According to DFT (LDA), MoPt4 in I4/m has a DOS near E_F (about ±0.2 eV) of 0.923 states/eV per atom. At the DFT (r2SCAN) level, MgZr2Pt (1 1 0) in P4mm (4.7 Å film) shows a DOS near E_F (about ±0.2 eV) of 1.043 states/eV per atom. At the hybrid DFT (HSE06) level, Mg3La3Pt2Pd (10-10) in P-62m (13.2 Å film) shows a DOS near E_F (about ±0.2 eV) of 0.649 states/eV per atom. At the DFT-PBEsol level, HfNb2B4 in Immm shows a DOS near E_F (about ±0.2 eV) of 0.154 states/eV per atom, a G_H of 226.8 GPa, a Young's modulus (Voigt–Reuss–Hill average) of 532.6 GPa, a Poisson's ratio (Hill) of 0.174, a v_L (polycrystal) of 7.931 km s⁻¹ and a polycrystalline transverse sound velocity of 4.981 km s⁻¹.